Calculated properties

formula  space group  system  method  ΔEf [eV/atom]
Tl2Cu2SnSe4  Ccce  no spin  r²SCAN+rVV10  -0.35
CeMgN₂  R3̄m  -  DFT (r2SCAN)  -1.27